Calculated properties

AlGaB10N10As2 (space group P1) | r2SCAN+D3(BJ) | density 2.769 g/cm³ | mean distance to the nearest neighbour 1.530 Å | lattice constant a 5.033 Å | lattice constant b 6.668 Å | lattice constant c 9.097 Å | mean distance from Al to its nearest neighbour 1.815 Å
GeSb2Se4 (space group R3m) | r2SCAN+rVV10 | hole mass (harmonic mean over directions) 0.152 m_e